Calculated properties

| Formula | Case | Functional | Remark | Result |
|---|---|---|---|---|
| the reaction H2O* + O* → 2 OH* on Ir(211) precovered with 9.1 O per nm² | 1.09 nm² cell | r²SCAN+rVV10//rev-vdW-DF2 | the same calculation in rev-vdW-DF2 missed its lab check on clean surfaces' barriers; the layer rearranges into a higher form than its reference, and a lower one may exist; the layer has a lower arrangement that the search missed; the search may have missed a lower arrangement of the layer | activation barrier from the separately adsorbed reactants 0.23 eV; reverse activation barrier from the separately adsorbed products 0.24 eV |
| amorphous ternary oxide containing indium and zinc in a mole ratio of 1 to 1 | O atom (bonded to 2 In and 2 Zn at 2.00 to 2.21 Å), defect-free, quenched sample 5 | r²SCAN | such values missed their lab check; a learned potential made the glass | quadrupole coupling C_Q of ¹⁷O 1.26 MHz; field-gradient asymmetry η 0.35 |
| Pca2₁ ZrO₂ with 6.25% Mg on cation sites, compensated by vacancies on 3.12% of O sites | (111) film at 0% biaxial strain, one quasi-random Zr30Mg2O62 cell, uniform polarization reversal with oxygen crossing the cation planes, through Pbcm | r²SCAN+rVV10 | - | volume per cation site (at the transition state) 33.29 Å³; calculated band gap (at the transition state) 3.51 eV |
| bilayer of a-HfO₂ on top of a-In₃GaZn₂O₈ | O atom (bonded to 1 H at 0.98 Å and 2 Hf at 2.22 to 2.32 Å; bonded to the added H; 5.7 Å into the amorphous HfO2 from the interface) at interstitial H (charge +1; 5.6 Å into the amorphous HfO2 from the interface) in a stack | HSE06 ΔSCF | atoms' shifts narrowly missed their lab check; one small model of the interface | core-level O 1s binding-energy shift (relative to the mean line inside the amorphous HfO2 without the defect) 1.75 eV |